AK13 predicts that the S_N defect in manganese carbodiimide (MnCN2) in #166 (1 in every 16 substituted) has a net spin moment of the cell of 1 μB and a largest spin moment on one atom of 4.571 μB. r2SCAN+rVV10 predicts that the Ge_Bi defect in LaBiO2Te in #107 (1 in every 5 substituted) (remark: doubtful: the moment doesn't fit the electron count, so bands are partly filled on this k-mesh) has a net spin moment of the cell of 0.770 μB and a largest spin moment on one atom of 0.146 μB. DFT-HSE06 gives the Mn_Fe defect in Sr3ZrFe2O9 in #164 (1 in every 6 substituted) a net spin moment of the cell of 23 μB and a largest spin moment on one atom of 3.904 μB. PBEsol+U gives the In_Co defect in Ba2UCoO6 in #225 (1 in every 4 substituted) a net spin moment of the cell of 10 μB and a largest spin moment on one atom of 2.562 μB. r2SCAN+D3(BJ)-ATM predicts that the As_O defect (next to 4 La) in lanthanum stannate pyrochlore (1 in every 28 substituted) has a net spin moment of the cell of 1 μB and a largest spin moment on one atom of 0.445 μB. mBEEF gives the Mo_P defect in Ag3PSe4 in #218 (1 in every 4 substituted) a net spin moment of the cell of 1 μB and a largest spin moment on one atom of 0.989 μB. r2SCAN+D3(BJ) predicts that the Ti_Bi defect (site 1 of 2) in Sr2Bi2O7 in #74 (1 in every 8 substituted) has a net spin moment of the cell of 1 μB and a largest spin moment on one atom of 0.769 μB. HSEsol gives vanadium substituting for Ti in ordered Hf0.5Ti0.5Se2 in #10 (1 in every 4 substituted) a net spin moment of the cell of 1.709 μB and a largest spin moment on one atom of 1.830 μB. DFT-PBEsol gives As substituting for Se in Bi2S2Se in Immm (20% As) a net spin moment of the cell of 0.999 μB and a largest spin moment on one atom of 0.265 μB. PBEsol+SOC gives the Cd_Ge defect in spinel magnesium orthogermanate (1 in every 8 substituted) a net spin moment of the cell of 1.997 μB, a largest spin moment on one atom of 0.248 μB and a largest orbital moment on one atom, in size of 0.017 μB. r2SCAN+D3(BJ)-ATM predicts that a neutral Zn-on-P antisite in SrCaZnPAs in Cmc21 (30-atom cell) has a net spin moment of the cell of 1 μB. DFT-r2SCAN predicts that Lu substituting for Nb in fergusonite YNbO4 in C2/c (1 in 4) has a net spin moment of the cell of 2 μB and a largest spin moment on one atom of 0.583 μB. DFT-r2SCAN predicts that the Va_N (q = 0) defect (5-fold site) in Ba2VN3 in #63 (periodic cell with 36 atoms) (remark: doubtful: the moment doesn't fit the electron count, so bands are partly filled on this k-mesh) has a net spin moment of the cell of 0.833 μB and a largest spin moment on one atom of 0.152 μB. PBE0-1/3 gives the Se_Br defect (2-fold site) in cesium tribromide (CsBr3) in #166 (1 in every 24 substituted) a net spin moment of the cell of 1 μB and a largest spin moment on one atom of 0.509 μB. DFT-HSE06 gives the Pb_Se (q = 0) defect (site 3 of 3) in Pb5SSe3Te in #8 (periodic cell with 30 atoms) (remark: doubtful: the moment doesn't fit the electron count, so bands are partly filled on this k-mesh) a net spin moment of the cell of 1.5 μB and a largest spin moment on one atom of 0.290 μB. r2SCAN+rVV10 predicts that the Na_In defect in cadmium indate (CdIn2O4) in #141 (1 in every 8 substituted) has a net spin moment of the cell of 2 μB and a largest spin moment on one atom of 0.357 μB.